Calculated properties

Ru4Cu3O12 in Im-3, No. 204 (wavelength: 633, thickness: 10) was studied in r2SCAN, where its b* (yellowness/blueness) equals -1, its C* (CIE L*C*h) equals 3, its solar absorptance αs (flat surface) equals 65 %, its light transmittance τv of a layer of thickness 10 nm under daylight illumination equals 52 %, its bandwidth of hyperbolic dispersion equals 0.00 eV and its 633 nm reflectivity contrast between light polarizations equals 0 points. Within r2SCAN+rVV10, Sc3Sb2 in P4/nmm, No. 129 (wavelength: 633, thickness: 10) is found to have a b* (yellowness/blueness) of -6, a C* (CIE L*C*h) of 6, a solar absorptance αs (flat surface) of 55 %, a light transmittance τv of a layer of thickness 10 nm under daylight illumination of 38 %, a bandwidth of hyperbolic dispersion of 0.04 eV and a 633 nm reflectivity contrast between light polarizations of 6 points.